{"formula": "Mn-Fe-In compound MnFe₃In₄", "sg": "P4/mmm, #123", "xc": "GGA-PBEsol", "spin polarisation near the Fermi level [%]": -64.65, "largest spin moment on one atom [μB]": 2.983, "orbital moment of the most magnetic element [μB]": 0.023, "shear modulus (Hill average) [GPa]": 37.49, "Young's modulus (Hill average) [GPa]": 100.3, "elastic constant C11 [GPa]": 166.6}
{"formula": "TiSnS₂Se₂", "sg": "Cm, #8", "xc": "r2SCAN+D3(BJ)", "energy of formation [eV/atom]": -0.91}
{"formula": "CdZn₅Se₂Te₄", "sg": "P3m1, #156", "xc": "HSE06", "calculated band gap [eV]": 1.19}
{"formula": "Co2Pt", "sg": "Cm", "xc": "BEEF-vdW", "density of states within about 0.2 eV of the Fermi level [states/eV per atom]": 0.925, "spin polarisation near the Fermi level [%]": -70.03, "largest spin moment on one atom [μB]": 1.872}